Computed values

Crystal	Space group	System	Functional	Electron band mass [m₀]
NbTaK2O6	Fm-3m, cubic	-	GGA-PBEsol	0.39
Zn2LiNa3S4	Imm2, orthorhombic	at a pressure of 5 GPa	LDA	0.24
α-LiBO2	-	-1.5% biaxial (001) strain at constant perpendicular cell length	GLLB-SC	0.67
RuSbS	P21/c, monoclinic	uniaxial [010] strain of +1.5%	WC	0.67